LDA run on Sr-substituted polar orthorhombic HfO2 with Sr on 3.12% of cation sites, having compensating vacancies on 1.56% and uncompensated vacancies on 3.12% of its O sites, zero external stress, random alloy modelled by one Hf31SrO61 SQS (remark: not checked against measurements) finished: K_VRH = 218 GPa, shear modulus (Voigt–Reuss–Hill average) = 106 GPa
LAK on r2SCAN geometries run on amorphous In-Ga-Zn oxide (In:Ga:Zn = 1:2:1), O atom (bonded to 1 In, 1 Ga and 2 Zn at 1.88 to 2.18 Å), defect-free, quenched sample 7 (remark: such values missed their lab check; a learned potential made the glass) finished: ¹⁷O quadrupole coupling constant (C_Q) = 2.59 MHz
harmonic transition-state theory on r2SCAN+rVV10//rev-vdW-DF2 run on Si3H8(ads) → SiH3SiH2(ads) + SiH3(ads) on Si-terminated TiSi2(111) (C54 phase) precovered with 3.7×10¹⁴ N(CH3)2 per cm², simulation cell of 1.36 nm² in the surface plane (remark: the same calculation in rev-vdW-DF2 missed its lab check on clean surfaces' barriers; the layer rearranges into a higher form than its reference, and a lower one may exist; a lower path, on which other bonds change too, may exist; any barrier to entering the layer is left out) finished: log10 of the reactive uptake coefficient at 300 °C, excluding site blocking by the layer = -15.7
r²SCAN run on silicon nitride (space group P31c, #159), α-Si3N4 structure type, shear on the (11-20) plane along [0001], all other stress components relaxed (remark: the indices depend on the axes' setting, which may be turned 180° about c from the usual one) finished: d(Si–N) of the most stretched bond at shear strain γ = 0% = 1.737 Å, d(Si–N) of the most stretched bond at shear strain γ = 1.4% = 1.741 Å, d(Si–N) of the most stretched bond at shear strain γ = 3.5% = 1.747 Å, d(Si–N) of the most stretched bond at shear strain γ = 7% = 1.758 Å, d(Si–N) of the most stretched bond at shear strain γ = 10.5% = 1.771 Å, d(Si–N) of the most stretched bond at shear strain γ = 14% = 1.783 Å
r2SCAN molecular dynamics run on fluorinated α-Al2O3(0001), with 5.1 terminal F and 5.1 bridging F per nm², recoil ejection of Al from the surface, kick along the outward normal to the Al atom, which has 5 Al-O and 1 Al-F bonds to the surface and lies 3.24 Å below the highest atom, 1.37 nm² cell at 0 K, one trajectory after a recoil of 24.94 eV finished: restoring force on the aluminum atom at t = 78.66 fs = 0.35 eV/Å, restoring force on the aluminum atom at t = 87.36 fs = 0.29 eV/Å
RPBE ΔSCF on r2SCAN+rVV10 geometries run on clean (110) surface of tungsten, C atom (bonded to H and 2 C, and to 3 W of the surface) of intact adsorbed ZrCp(NMe2)3, surface coverage 0.88 nm⁻² (remark: not checked against measurements; partly dissociated, with a bond stretched by over 18%) finished: core-level C 1s binding-energy shift (relative to C bonded to H, 2 C and Zr in gaseous ZrCp(NMe2)3, after adding the adsorbate-free surface's work function) = -0.33 eV
r2SCAN on r2SCAN+rVV10 geometries run on bare GaAs(110), surface As atom (bonded to 2 Ga, and to O of the adsorbate; 0.2 Å above the adsorbate-free surface's top heavy atom) beside intact adsorbed RuO4, coverage 0.74 per nm² (remark: partly dissociated, with a bond stretched by over 18%; a bond of the surface opens) finished: Bader charge on As in the ground state = 0.13 e, Bader charge of As with the core hole (hole charge included) = 0.06 e
HSE06 on r2SCAN geometries run on amorphous In-Zn oxide (In:Zn = 1:5), Zn atom (bonded to 4 O; 3.53 Å from the defect) at interstitial H (charge -1; as a hydroxyl; nearest metals Zn at 2.3 Å, Zn at 2.3 Å, Zn at 2.5 Å, Zn at 2.5 Å and In at 2.6 Å) (remark: such values missed their lab check; a learned potential made the glass; it may ionize in a larger cell; metals trap two of the electrons, and in HSE06 such forms are almost never as stable as charge +1) finished: ⁶⁷Zn NMR quadrupolar coupling parameter C_Q = 33.4 MHz
DD-PBE0 on HSE06 geometries run on ordered Hf0.5Zr0.5O2 (space group Pc, #7), F_O-W_Hf, polar orthorhombic phase, Hf and Zr in alternate (001) planes, charge -1, spin 1, on the O site with 2 Hf and 1 Zr at a mean 2.11 Å, about C1 symmetry, nucleus: Zr with 7 O at 2.04 to 2.28 Å, 3.39 Å from the atom with the most spin (remark: hardly checked against measurements for such a metal; the isotropic part is numerically unsure by about 3 MHz; the isotropic part lacks core polarization) finished: isotropic component of the ⁹¹Zr hyperfine tensor = -9.62 MHz
PBEsol on HSE06 geometries run on c-indium(III) oxide, point defect Be_In, charge 0, spin 1/2, on the In site with 6 O at a mean 2.19 Å, about C1 symmetry, nucleus: In with 6 O at 2.14 to 2.28 Å, 2.25 Å from the atom with the most spin (remark: a lower, rearranged state exists; the isotropic part lacks core polarization) finished: indium-115 isotropic HFC constant = -75.1 MHz, axial component of the ¹¹⁵In hyperfine tensor, (A∥ − a_iso)/2 = -1.58 MHz
transition-state theory on RPBE//r2SCAN+rVV10 run on otherwise H-covered GaN(000-1), reaction C2H5* + H* → C2H6(g) (recombinative desorption) at two neighbouring top atoms (N-C2H5 and N-H), H on three top atoms in four, 1.05 nm² cell (remark: r2SCAN+rVV10 missed its lab check on barriers; a spin crossing wasn't calculated; its electronic state is in doubt) finished: log10 of the rate constant in s⁻¹ at 700 °C = -1.5, log10 of the rate constant in s⁻¹ at 900 °C = 1.5, log10 of the rate constant in s⁻¹ at 1100 °C = 3.6
HISS run on magnesium oxide (space group Fm-3m, #225), point defect Cr_Mg, total magnetic moment 3 μB for q = +1 and 4 μB for q = 0 (remark: from an extrapolated curve; such barriers missed their lab check, and real ones can be far lower) finished: electron capture barrier Eb (classical, CCD, initial charge state q = +1) = 0.15 eV
rev-vdW-DF2//r2SCAN+rVV10 run on Re(0001) with 3.8×10¹⁴ cm⁻² F adsorbed on the terrace, etch step *ReF4 + *F → ReF5(g) (the Re is an adatom, and takes F from the terrace), lateral cell area of 1.05 nm² (remark: not checked against measurements; the open-shell product is less sure) finished: reaction energy including product desorption = 3.62 eV, desorption energy (E_des) of the gas-phase product = 2.77 eV, ΔE_des of the volatile product from its most stable adsorbed configuration located = 3.31 eV
transition-state theory with Eckart tunneling on r2SCAN-D4//ωB97X-D3(BJ) run on the gas-phase reaction MoCp2 + Si(OH)(OSiH3)3 → MoH(OSi(OSiH3)3)Cp2, second reactant: a molecular model of a lone silanol; surface modeled: silica (remark: not checked against measurements; needs a change of spin, so may be far slower; another path, which needs no crossing of spins, may set the rate) finished: log10 k (k in cm³ molecule⁻¹ s⁻¹, 100 °C, singlet path, high-pressure limit) = -18.7, log10 k (k in cm³ molecule⁻¹ s⁻¹, 200 °C, singlet path, high-pressure limit) = -18.4, log10 k (k in cm³ molecule⁻¹ s⁻¹, 300 °C, singlet path, high-pressure limit) = -18.2, log10 k (k in cm³ molecule⁻¹ s⁻¹, 400 °C, singlet path, high-pressure limit) = -18.1
TASK on r2SCAN geometries run on Hg-substituted InSb (F-43m, 3.12% Hg occupancy on the In site, 4.5×10²⁰ cm⁻³), periodically arranged neutral impurities, cell dimensions from r2SCAN+rVV10 for the undoped crystal, no spin-orbit interaction (remark: not checked against measurements) finished: E_VBM − EF (pristine host, rigid bands, equal hole concentration) = 0.210 eV, DOS at the Fermi level in the rigid-band approximation (undoped host, same hole density) = 3.4e+21 per eV per cm³
r2SCAN+rVV10 run on a 2-atom Au cluster on monolayer 1T-PtSe2, unreacted with the surface (remark: this method missed its lab check) finished: relative energy of the upright or heaped isomer with respect to the flat-lying isomer = 0.01 eV